With DFT-LDA, we obtain for ordered In0.5Al0.5P0.5Sb0.5 in No. 6 a bulk elastic modulus of 63 GPa.
Calculations on ordered YSc0.5Al0.5N2 in No. 160 with DFT (PBE) yield a bulk elastic modulus of 179 GPa.
With DFT (PBEsol), we obtain for Cd3ZnTeSSe2 in Cm a bulk elastic modulus of 52 GPa.
With PET-OMAD-S (machine-learned potential), we obtain for ordered Zn0.25Cd0.75S0.75Se0.25 in No. 8 a bulk elastic modulus of 60 GPa.